DFT results

We ran HSE06 hybrid DFT on Zr3Ir2AuAl3 (10-10) in P-62m, #189 (6.3 Å thick film) and found that its density of states within about 0.2 eV of the Fermi level is 0.647 states/eV per atom.
When Sc3Pt2Sn3 in P-62m, #189 is calculated with r2SCAN meta-GGA, the density of states within about 0.2 eV of the Fermi level is 0.441 states/eV per atom.
When Fe3Co2Pt in P-3m1 is calculated with HSE06 hybrid DFT, the density of states within about 0.2 eV of the Fermi level is 0.318 states/eV per atom, the spin polarisation near the Fermi level is -34.34 % and the largest spin moment on one atom is 3.470 μB.
When the (010) surface of LaPdCuSn2 in P21/m (8.9 Å film) is calculated with r2SCAN+SOC, the density of states within about 0.2 eV of the Fermi level is 0.596 states/eV per atom.
When Ca2NiCuSn4 in Amm2, #38 is calculated with DFT-LDA, the density of states within about 0.2 eV of the Fermi level is 0.385 states/eV per atom.
We ran HSE06 hybrid DFT on a (001) film of Ir2Rh (about 11 Å thick, with Ag for the outermost Rh) and found that its density of states within about 0.2 eV of the Fermi level is 0.880 states/eV per atom.
When SrMnPdAs2 in I-4m2, #119 is calculated with r2SCAN meta-GGA, the density of states within about 0.2 eV of the Fermi level is 0.436 states/eV per atom, the spin polarisation near the Fermi level is -14.88 %, the shear modulus (Hill average) is 25.99 GPa, the Young's modulus (Hill average) is 68.40 GPa, the elastic constant C11 is 126.2 GPa and the elastic constant C12 is 32.35 GPa.
We ran DFT (PBEsol) on Hf2RuAu6 in C2/m, #12 and found that its density of states within about 0.2 eV of the Fermi level is 0.364 states/eV per atom, its shear modulus (Hill average) is 56.09 GPa, its Young's modulus (Hill average) is 152.5 GPa, its Poisson's ratio (Hill average) is 0.359, its longitudinal speed of sound in a polycrystal is 3.798 km/s and its transverse speed of sound in a polycrystal is 1.780 km/s.
We ran HSE06 hybrid DFT on Ag2Cu5 (11-20) in R-3m, #166 (6.7 Å thick film) (remark: doubtful) and found that its density of states within about 0.2 eV of the Fermi level is 0.266 states/eV per atom.
We ran DFT-LDA on Zr3Zn4In2 (001) in C2/m, #12 (14.7 Å thick film) and found that its density of states within about 0.2 eV of the Fermi level is 0.496 states/eV per atom.
We ran DFT (PBEsol) on a (001) slab of LaPtGa2 (ca. 9 Å thick, in the ordered crystal's own setting) and found that its density of states within about 0.2 eV of the Fermi level is 0.987 states/eV per atom.
We ran DFT-LDA on TaRuO4 (100) in I41md, #109 (10.2 Å thick film) and found that its density of states within about 0.2 eV of the Fermi level is 0.580 states/eV per atom, its spin polarisation near the Fermi level is -33.06 % and its largest spin moment on one atom is 0.826 μB.
When the (110) surface of Mn3Au4 in I4/mmm (7.0 Å film) is calculated with GAM (remark: not the ground state), the density of states within about 0.2 eV of the Fermi level is 0.560 states/eV per atom, the spin polarisation near the Fermi level is -37.77 % and the largest spin moment on one atom is 4.218 μB.
When a (0001) slab of CoPd (film thickness ~8 Å, {111}-oriented with respect to the parent cubic axes) is calculated with DFT-LDA, the density of states within about 0.2 eV of the Fermi level is 1.131 states/eV per atom, the spin polarisation near the Fermi level is -58.33 % and the largest spin moment on one atom is 1.777 μB.
We ran HISS on the (010) surface of Sc3NiZn2 in Cmmm (13.7 Å film) (remark: doubtful) and found that its density of states within about 0.2 eV of the Fermi level is 0.425 states/eV per atom.
We ran r2SCAN meta-GGA on ordered Ba0.5Sr0.5Ge (010) in Pmc21, #26 (18.8 Å thick film) and found that its density of states within about 0.2 eV of the Fermi level is 0.538 states/eV per atom.
We ran r2SCAN+SOC on ScAu5 in P-62m, #189 and found that its density of states within about 0.2 eV of the Fermi level is 0.461 states/eV per atom.
When the (110) surface of Au5Zn4Al in P4/mmm (4.5 Å film) is calculated with WC, the density of states within about 0.2 eV of the Fermi level is 0.311 states/eV per atom.
We ran vdW-DF-C09 on AgCu in P4/mmm, #123 and found that its density of states within about 0.2 eV of the Fermi level is 0.279 states/eV per atom.
We ran vdW-DF on Ba6Mg2In (010) in Fmmm, #69 (14.9 Å thick film) and found that its density of states within about 0.2 eV of the Fermi level is 0.846 states/eV per atom.
When TaMn2B4 (010) in Immm, #71 (6.2 Å thick film) is calculated with HSE06 hybrid DFT, the density of states within about 0.2 eV of the Fermi level is 0.312 states/eV per atom, the spin polarisation near the Fermi level is 17.63 % and the largest spin moment on one atom is 3.486 μB.
When the (001) surface of NiV2S4 in C2/m (15.6 Å film) is calculated with HSE06 hybrid DFT, the density of states within about 0.2 eV of the Fermi level is 0.412 states/eV per atom.
We ran r2SCAN meta-GGA on a (101) slab of YAuBi2 (t_film ≈ 8 Å, surface ∥ parent {112}_tet) (remark: doubtful: this method may have relaxed the cell to another structure than the given one) and found that its density of states within about 0.2 eV of the Fermi level is 0.281 states/eV per atom.
When the (110) surface of Ti3Ir2Pt in P4/mmm (8.1 Å film) is calculated with r2SCAN+SOC, the density of states within about 0.2 eV of the Fermi level is 0.964 states/eV per atom.
When a 2D form of TaWS4 in Pmmn, #59 (2-layer stack) is calculated with MS-PBEl, the density of states within about 0.2 eV of the Fermi level is 0.380 states/eV per atom.
When Hf2TiGe2 (101) in P4/mbm, #127 (9.8 Å thick film) is calculated with HISS, the density of states within about 0.2 eV of the Fermi level is 0.551 states/eV per atom.
When Zr2Ag3 (110) in I4/mmm, #139 (4.7 Å thick film) is calculated with HSE03, the density of states within about 0.2 eV of the Fermi level is 0.687 states/eV per atom.
When the (100) surface of LaNiSiN in P4/nmm (5.7 Å film) is calculated with BEEF-vdW, the density of states within about 0.2 eV of the Fermi level is 0.507 states/eV per atom.
When Ti6Bi2N (0001) in P-3m1, #164 (14.4 Å thick film) is calculated with HISS, the density of states within about 0.2 eV of the Fermi level is 0.699 states/eV per atom.
When Li2NbF6 (10-10) in P-31m, #162 (12.8 Å thick film) is calculated with r2SCAN meta-GGA, the density of states within about 0.2 eV of the Fermi level is 1.469 states/eV per atom.
When the (100) surface of MnFe2Pt in I4/mmm (3.6 Å film) is calculated with r2SCAN meta-GGA (remark: not the ground state), the density of states within about 0.2 eV of the Fermi level is 0.856 states/eV per atom, the spin polarisation near the Fermi level is -53.44 % and the largest spin moment on one atom is 4.127 μB.
We ran vdW-DF-cx on Ca6GaAl in I4/mmm and found that its density of states within about 0.2 eV of the Fermi level is 0.770 states/eV per atom.